Computed values

Compound & System & Method & Remark & Substitution energy [eV] \\
\hline
2H-VS$_{2}$ & Sc-for-vanadium substitution, on 1 of 8 sublattice sites & SevenNet-l3i5 (machine-learned potential) & doubtful: it includes the strain energy of another functional's geometry & -0.16 \\